## bare Ni(111), ordered monolayer of the alkyne C20H38 (R-C≡CH → RCC* + ½ H2, R = octadecyl), 4.81 molecules per nm², 1 per cell
optB88-vdW on rev-vdW-DF2 geometries results
remark: not checked against measurements; uncertain by about 0.2 μB
m$_{spin}$(coated FM slab) − m$_{spin}$(uncoated FM slab): -1.5 μB per molecule